DFT results

Formula & Space group & System & Method & Remark & Result \\
\hline
CoFe & P6̄m2, No. 187 & Ru_Fe, 1 of 18 replaced & r2SCAN & doubtful & total spin magnetic moment of the cell 79.66 μ_B \\
sodium aurate & Cmcm, No. 63 & (100) surface, slab thickness = 5.4 Å & LDA & - & theoretical bandgap energy 0.16 eV \\
beryllium telluride & F4̄3m, No. 216 & Si_Te, 1 of 27 replaced & r²SCAN+D3(BJ) & doubtful: it includes the strain energy of another functional's geometry & substitution energy E_sub 3.96 eV \\
In₄GaNAs₄ & I4̄, No. 82 & (100) surface, slab thickness = 9.1 Å & HSE06 & - & EA 3.82 eV \\
In4PAs2Sb & I-42m & Ti substituting for In, 1 in 16 & PBEsol & - & total spin magnetic moment of the cell 0.926 μ_B; maximum site-projected spin moment 0.649 μ_B \\
Ge₂Si₃ & C2/c, No. 15 & (001) surface, H-terminated 9.3 Å slab & LAK & - & EA 3.13 eV \\
aluminum monoxycarbide & P4̄m2, No. 115 & V_O⁰, supercell size: 32 atoms, reference: pure elements & MS1 & - & E_form 6.25 eV \\
Ag₆Al & C2/m, No. 12 & - & EAM (force field) & - & softest optical mode frequency at q = 0 (negative if unstable) 75.14 cm^-1 \\
Nb₅Mo₄ & I4/mmm, No. 139 & - & SevenNet-l3i5 (machine-learned potential) & - & isotropic shear modulus μ (Hill approximation) 30.39 GPa; polycrystalline Young's modulus (Hill) 86.92 GPa; single-crystal elastic constant C11 269.6 GPa; single-crystal elastic constant C12 175.1 GPa; single-crystal elastic constant C13 175.4 GPa; single-crystal elastic constant C33 271.9 GPa \\
Ga₄GeSb₂Te & I4̄2m, No. 121 & P_Sb, 1 of 10 replaced & r²SCAN+rVV10 & - & substitution energy E_sub -0.41 eV \\
Hf₄Ru₅Sn & P4/mmm, No. 123 & (110) surface, slab thickness = 9.1 Å & r2SCAN & - & specific surface energy 2.20 J m-2 \\
nordenskiöldine (CaB₂SnO₆) & - & Hᵢ⁰, 40-atom supercell & r²SCAN+D3(BJ) & - & total spin magnetic moment of the cell 1 μ_B \\
Sr₂Bi₂O₂S₃ & C2/m, No. 12 & Se_O, 1 of 6 replaced & HSE06 & - & theoretical width of the largest electronic gap close to EF 2.304 eV; theoretical gap between the highest occupied and lowest unoccupied levels 2.304 eV \\
PtPd5GeSi2 & Amm2 & Cu substituting for Pd (site 3 of 3), 1 in 20 & r2SCAN & - & substitution energy E_sub 0.80 eV \\
Ti₄GaGe₇ & C2, No. 5 & Si_Ge (site 1 of 5), 1 of 28 replaced & SevenNet-l3i5 (machine-learned potential) & - & substitution energy E_sub -0.06 eV \\
Fe₃Pt₂Ni₇ & P4̄m2, No. 115 & - & PBEsol & - & B0 233 GPa \\